DFT results

| crystal | space group | case | method | remark | result |
|---|---|---|---|---|---|
| HfB2 | P6/mmm | H trapped at a vacancy of Hf, H next to 1 B | r²SCAN | not checked against measurements | binding energy E_b between the vacancy and the H interstitial (zero-point vibrations omitted, positive if binding is favourable) 1.24 eV; interstitial H–vacancy binding energy including zero-point energy (positive = attractive) 1.28 eV |
| amorphous form of In2O3 | - | O atom (bonded to 4 In; to 3 In without the defect; 3.19 Å from the defect) at an O vacancy holding one H (charge +1; as H on metal; the missing O was bonded to 3 In; nearest metals In at 2.1 Å, In at 2.2 Å, In at 2.3 Å, In at 3.1 Å and In at 3.2 Å) | r²SCAN | such values missed their lab check; a learned potential made the glass; the sign means little, as η is near 1 | oxygen-17 quadrupolar coupling C_Q -2.13 MHz; asymmetry parameter η of the electric field gradient tensor 0.97 |